- glassy Si$_{19}$Te$_{81}$: r2SCAN+rVV10 (remark: a learned potential made the glass) harmonic heat capacity at 500 K 0.225 J/(g K), harmonic heat capacity at 600 K 0.226 J/(g K)